Computed values

With ωB97X-D3(BJ), we obtain for the product complex for the gas-phase ligand-exchange reaction Nb(CH3O)5 + Si2H6 → NbH(CH3O)4 + CH3OSiH2SiH3 (S = 0) an entropy change from the isolated reactants at 298 K and 1 bar of -185.3 J/(mol K), an O–Si distance for the extra bond between the two reactants of 2.04 Å, a Mayer bond order of the extra oxygen–silicon bond connecting the two reactant fragments of 0.40 and a Σq_Hirshfeld (atoms of reactant 1) of 0.19 e.
With ωB97X-D3(BJ), we obtain for the product complex for the gas-phase ligand-exchange reaction MoO2F2 + Al(CH3)2Cl → MoO2ClF + Al(CH3)2F (S = 0) an entropy change from the isolated reactants at 298 K and 1 bar of -179.9 J/(mol K), an O–Al distance for the extra bond between the two reactants of 1.96 Å, a Mayer bond order of the extra oxygen–aluminum bond connecting the two reactant fragments of 0.48 and a Σq_Hirshfeld (atoms of reactant 1) of -0.02 e.
Calculations on an intermediate minimum on the potential energy surface for the gas-phase ligand exchange Ta(CH3)3Cl2 + BH3 → TaH(CH3)3Cl + BH2Cl (singlet, both breaking and forming bonds present) with ωB97X-D3(BJ) yield an entropy change from the isolated reactants at 298 K and 1 bar of -171.5 J/(mol K), a Ta–B distance for the extra bond between the two reactants of 2.35 Å, a Mayer bond order of the extra tantalum–boron bond connecting the two reactant fragments of 0.42, a Ta–H distance for the extra bond between the two reactants of 2.03 Å, a Mayer bond order of the extra tantalum–hydrogen bond connecting the two reactant fragments of 0.28 and a Σq_Hirshfeld (atoms of reactant 1) of 0.08 e.
With ωB97X-D3(BJ), we obtain for an intermediate of the gas-phase insertion TiBr4 + SiH2 → Ti(SiH2Br)Br3 (singlet, with both the old and the new bonds, off the path) an entropy change from the isolated reactants at 298 K and 1 bar of -150.9 J/(mol K), a Ti–H distance for the extra bond between the two reactants of 1.96 Å, a Mayer bond order of the extra titanium–hydrogen bond connecting the two reactant fragments of 0.30 and a Σq_Hirshfeld (atoms of reactant 1) of -0.05 e.
Calculations on the WF6···CH3 pre-reaction complex for gas-phase abstraction leading to WF5 + CH3F (doublet state) with ωB97X-D3(BJ) yield an entropy change from the isolated reactants at 298 K and 1 bar of -69.2 J/(mol K), a Σq_Hirshfeld (atoms of reactant 1) of -0.01 e and a N_α − N_β on the first reactant fragment of 0.03.
With ωB97X-D3(BJ), we obtain for the product complex for the gas-phase ligand-exchange reaction Rh(CH2CHCH2)3 + AlI3 → Rh(CH2CHCH2)2I + Al(CH2CHCH2)I2 (S = 0) an entropy change from the isolated reactants at 298 K and 1 bar of -165.7 J/(mol K), a Rh–I distance for the extra bond between the two reactants of 2.74 Å, a Mayer bond order of the extra rhodium–iodine bond connecting the two reactant fragments of 0.54 and a Σq_Hirshfeld (atoms of reactant 1) of 0.09 e.
Calculations on the reactant complex of the gas-phase oxygen transfer Ir(acac)(CO) + N2O → IrO(acac)(CO) + N2 (singlet; acac: acetylacetonate) with ωB97X-D3(BJ) yield an entropy change from the isolated reactants at 298 K and 1 bar of -158.7 J/(mol K), a r(Ir-N) for the shorter additional inter-reactant bond of 2.05 Å, a MBO(Ir–N) for the shorter additional inter-reactant bond of 0.62, a length of the longer additional bond between the reactants (Ir-N) of 2.10 Å, an Ir-N Mayer bond index for the longer of the additional bonds between the reactant fragments of 0.68 and a Σq_Hirshfeld (atoms of reactant 1) of 0.18 e.
Calculations on the product complex for the gas-phase ligand-exchange reaction Rh(CH2CHCH2)(CO)2 + SiH2Cl2 → RhCl(CO)2 + SiH2ClCH2CHCH2 (S = 0) with ωB97X-D3(BJ) yield an entropy change from the isolated reactants at 298 K and 1 bar of -168.2 J/(mol K) and a Σq_Hirshfeld (atoms of reactant 1) of 0.29 e.
Calculations on the product complex of the gas-phase ligand exchange Ru(C2H5)Cp(CO)2 + AlH3 → RuHCp(CO)2 + AlH2(C2H5) (singlet) with ωB97X-D3(BJ) yield an entropy change from the isolated reactants at 298 K and 1 bar of -142.2 J/(mol K), a Ru–Al distance for the extra bond between the two reactants of 2.92 Å, a Mayer bond order of the extra ruthenium–aluminum bond connecting the two reactant fragments of 0.22 and a Σq_Hirshfeld (atoms of reactant 1) of 0.18 e.
With ωB97X-D3(BJ), we obtain for the product complex for the gas-phase ligand-exchange reaction TiBr4 + AlI3 → TiBr3I + AlBrI2 (S = 0) an entropy change from the isolated reactants at 298 K and 1 bar of -170.6 J/(mol K), a Br–Al distance for the extra bond between the two reactants of 2.38 Å, a Mayer bond order of the extra bromine–aluminum bond connecting the two reactant fragments of 0.73 and a Σq_Hirshfeld (atoms of reactant 1) of 0.03 e.
With ωB97X-D3(BJ), we obtain for an intermediate of the gas-phase reaction MoO2Br2 + SiH3OSiOSiH3 → MoO2(SiBr(OSiH3)2)Br (singlet, with both the old and the new bonds; second reactant: a molecular model of a twofold Si, which is a silylene; surface modeled: silica) an entropy change from the isolated reactants at 298 K and 1 bar of -184.9 J/(mol K) and a Σq_Hirshfeld (atoms of reactant 1) of -0.18 e.
Calculations on the reactant complex (RC) for gas-phase formation of MoH(OSi(NH2)3)F4 from MoOF4 and SiH(NH2)3 (singlet; second reactant: a molecular model of a hydride on nitride; surface modeled: silicon nitride) with ωB97X-D3(BJ) yield an entropy change from the isolated reactants at 298 K and 1 bar of -172.9 J/(mol K), a Mo–N distance for the extra bond between the two reactants of 2.23 Å, a Mayer bond order of the extra molybdenum–nitrogen bond connecting the two reactant fragments of 0.57 and a Σq_Hirshfeld (atoms of reactant 1) of -0.24 e.